r2SCAN-D4/SMD//B3LYP-D4 gives H$_{2}$O + GeCl$_{2}$(OH)(OGeH$_{3}$) → GeH$_{3}$(OH) + GeCl$_{2}$(OH)$_{2}$ (in water) (undissociated molecules at 1 mol/L in pure water, no explicit solvent) (remark: checked against only a few measurements) a Gibbs energy of reaction at 25 °C of -2.5 kJ/mol. r2SCAN-D4/SMD//B3LYP-D4 predicts that H$_{2}$O + InCl$_{2}$(SbH$_{2}$)(H$_{2}$O) → InCl$_{2}$(OH)(H$_{2}$O) + SbH$_{3}$ (in water) (undissociated molecules at 1 mol/L in pure water, no explicit solvent) (remark: checked against only a few measurements) has a Gibbs energy of reaction at 25 °C of 67.6 kJ/mol. LC-ωPBE-D3(BJ)/SMD//B3LYP-D4 predicts that Si(OH)$_{2}$(CH$_{3}$)(OSiH$_{3}$) + NH$_{3}$ → Si(OH)$_{2}$(CH$_{3}$)(NH$_{2}$) + SiH$_{3}$(OH) (in water) (undissociated molecules at 1 mol/L in pure water, no explicit solvent) (remark: checked against only a few measurements) has a Gibbs energy of reaction at 25 °C of 52.8 kJ/mol. r2SCAN-D4/SMD//B3LYP-D4 predicts that the aqueous reaction H2O2 + SiH(GeH3)(SiH3)2 → H2O + Si(OH)(GeH3)(SiH3)2 (undissociated molecules at 1 mol/L in pure water, no explicit solvent) (remark: checked against only a few measurements) has a Gibbs energy of reaction at 25 °C of -389.1 kJ/mol. ωB97M-V/SMD//B3LYP-D4 gives Si(CH$_{3}$)$_{3}$(OSiH$_{3}$) + H$_{2}$O → Si(OH)(CH$_{3}$)$_{3}$ + SiH$_{3}$(OH) (in water) (undissociated molecules at 1 mol/L in pure water, no explicit solvent) (remark: checked against only a few measurements) a Gibbs energy of reaction at 25 °C of 7.7 kJ/mol and an electronic energy of reaction of 21.9 kJ/mol. PBE0-D3(BJ)/SMD//B3LYP-D4 gives the aqueous reaction H2SO4 + Si(OH)3(OSi(OH)3) → Si(OH)3(OS(O)2(OH)) + Si(OH)4 (undissociated molecules at 1 mol/L in pure water, no explicit solvent) (remark: checked against only a few measurements) a Gibbs energy of reaction at 25 °C of 14.5 kJ/mol. ωB97M-V/C-PCM//B3LYP-D4 gives Cl$_{2}$ + SiH(SiH$_{3}$)$_{3}$ → SiH$_{3}$Cl + SiHCl(SiH$_{3}$)$_{2}$ (in water) (undissociated molecules at 1 mol/L in pure water, no explicit solvent) (remark: checked against only a few measurements) a Gibbs energy of reaction at 25 °C of -345.9 kJ/mol. r2SCAN-D4/SMD//B3LYP-D4 predicts that H$_{2}$O$_{2}$ + S(GeH$_{3}$)(GeH$_{2}$OH) → H$_{2}$O + S(GeH$_{3}$)(OGeH$_{2}$OH) (in water) (undissociated molecules at 1 mol/L in pure water, no explicit solvent) (remark: checked against only a few measurements) has a Gibbs energy of reaction at 25 °C of -169.5 kJ/mol. DLPNO-CCSD(T)/CBS//B3LYP-D4 plus ωB97M-V/SMD solvation gives the aqueous reaction HF + SiH(SiH3)2(OSiH3) → SiHF(SiH3)(OSiH3) + SiH4 (undissociated molecules at 1 mol/L in pure water, no explicit solvent) (remark: checked against only a few measurements; the continuum hydrates HF too weakly) a Gibbs energy of reaction at 25 °C of -136.1 kJ/mol. DLPNO-CCSD(T)/CBS//B3LYP-D4 plus ωB97M-V/SMD solvation gives the reaction HF + Si(OH)$_{3}$(OGe(OH)$_{3}$) → Si(OH)$_{4}$ + GeF(OH)$_{3}$ in aqueous solution (undissociated molecules at 1 mol/L in pure water, no explicit solvent) (remark: checked against only a few measurements; the continuum hydrates HF too weakly) a Gibbs energy of reaction at 25 °C of -22.8 kJ/mol. LC-ωPBE-D3(BJ)/SMD//B3LYP-D4 predicts that H$_{2}$O + GeHF(SiH$_{3}$)$_{2}$ → H$_{2}$ + GeF(OH)(SiH$_{3}$)$_{2}$ (in water) (undissociated molecules at 1 mol/L in pure water, no explicit solvent) (remark: checked against only a few measurements) has a Gibbs energy of reaction at 25 °C of -10.0 kJ/mol. LC-ωPBE-D3(BJ)/SMD//B3LYP-D4 predicts that the aqueous reaction Si(NH2)3(N(SiH3)2) + H2O2 → Si(NH2)3(OOH) + SiH3(NHSiH3) (undissociated molecules at 1 mol/L in pure water, no explicit solvent) (remark: checked against only a few measurements) has a Gibbs energy of reaction at 25 °C of -17.4 kJ/mol.